Calculations on orthorhombic V2Cr2GaSe8 [Imm2] with r²SCAN+rVV10 yield a net moment of 0.69 μB per atom.

Calculations on the monoclinic Ca3Ag2F8 (100) surface [P2/m] (20.0 Å thick film) with HSE06 hybrid DFT (remark: doubtful: the cell may not be fully relaxed) yield a computed band gap of 3.75 eV.

With CAM-B3LYP, we obtain for tetragonal Ga2S2Te [I41md] a computed band gap of 5.91 eV.

Calculations on a (10-10)-oriented slab of Sr2CaAg6 (thickness ≈ 7 Å, indexed as {11-20} in the underlying hexagonal cell, Au substituted for the outermost Ag) with DFT-LDA (remark: doubtful: the k-mesh, or the interpolation on it, may be too coarse) yield a work function of 3.75 eV.

Calculations on In substituting for Si in BeAg2SiS4 [I-4] (1 in 5) with HSE06 hybrid DFT (remark: doubtful: it includes the strain energy of another functional's geometry) yield a substitution energy of 1.90 eV.

Calculations on rhombohedral La2FeCoO6 [R-3] with HSE06 hybrid DFT (remark: doubtful: it includes the strain energy of another functional's geometry) yield an energy of formation of -2.66 eV per atom.

Calculations on tetragonal MnFe5Ni6 [P4/mmm] with PET-OMat-S (machine-learned potential) yield an energy of formation of -0.05 eV per atom.

Calculations on tetragonal CaRhGa3 [I4mm] with r2SCAN meta-GGA yield a lattice constant a of 4.226 Å and a lattice constant c of 10.67 Å.

Calculations on orthorhombic In3Al2PAs4 [Imm2] with DFT (PBEsol) (remark: without LO-TO splitting) yield a top optical phonon of 382 cm⁻¹.

With DFT-LDA, we obtain for a (10-10)-oriented slab of GaF3 (≈7 Å thick, F → Cl substitution at the outermost F sites) an electron affinity of 4.78 eV.

Calculations on a W-on-Nb substitution (site 2 of 2) in monoclinic Hf2Nb3C5 [C2/m] (1 out of 9) with r2SCAN meta-GGA yield a lattice constant a of 5.549 Å, a lattice constant b of 3.204 Å, a lattice constant c of 13.21 Å, a mean distance from the doped site to its 6 nearest neighbours of 2.226 Å and a change in volume per atom of -0.625 %.

With r2SCAN meta-GGA, we obtain for a Ni-on-Cu substitution (6-fold site) in hexagonal SrPtCu4 [P-6m2] (1 out of 24) a lattice constant a of 5.240 Å, a lattice constant c of 4.083 Å, a mean distance from the doped site to its 6 nearest neighbours of 2.497 Å and a change in volume per atom of -0.348 %.

With r2SCAN meta-GGA, we obtain for the tetragonal Nb6VPd (100) surface [I4/mmm] (11.4 Å thick film) a mean distance to the nearest neighbour of 2.714 Å, a distance between the film's outermost nuclei of 9.189 Å and a shortest distance between two atoms of 2.663 Å.

With r2SCAN meta-GGA, we obtain for trigonal In3Al3N2As4 [P3m1] a lattice constant a of 3.896 Å and a lattice constant c of 19.17 Å.

Calculations on Si substituting for Hg in cinnabar-type HgSe [P3221] (1 in 12) with SCAN+rVV10 yield a computed gap between filled and empty levels of 0.122 eV.

Calculations on Ti2Al3 [P4/m] with DFT (PBEsol) yield a volume of 15.7 Å³ per atom.